Sc4Co2Cu in R-3m; MACE-MPA-0 (machine-learned potential) (remark: without LO-TO splitting); highest phonon wavenumber at q = 0 (without LO–TO splitting): 199 cm⁻¹
Cs2CeI6 in P-3m1; SG4 (remark: without LO-TO splitting); highest phonon wavenumber at q = 0 (without LO–TO splitting): 165 cm⁻¹
RbBe4As3 in P4/mmm; DFT-PBEsol (remark: without LO-TO splitting); highest phonon wavenumber at q = 0 (without LO–TO splitting): 554 cm⁻¹
Ga4AlInN6 in Cmmm, +1.6% strain applied along the [001] axis; DFT-PBEsol (remark: without LO-TO splitting); highest phonon wavenumber at q = 0 (without LO–TO splitting): 680 cm⁻¹
Mg4PtPd2Ag in R-3m; PET-OMat-S (machine-learned potential) (remark: without LO-TO splitting); highest phonon wavenumber at q = 0 (without LO–TO splitting): 274 cm⁻¹
TaSi5C6 in P-4m2; PET-MAD-S 1.6 (machine-learned potential) (remark: without LO-TO splitting); highest phonon wavenumber at q = 0 (without LO–TO splitting): 878 cm⁻¹
Pd3Ag2Sn in Cmmm; PET-OMat-S (machine-learned potential) (remark: without LO-TO splitting); highest phonon wavenumber at q = 0 (without LO–TO splitting): 178 cm⁻¹
CoCuAl5 in R3m; EAM (force field) (remark: doubtful: it relaxed to a cell whose proportions differ from the given one's by over 8%; without LO-TO splitting); highest phonon wavenumber at q = 0 (without LO–TO splitting): 302 cm⁻¹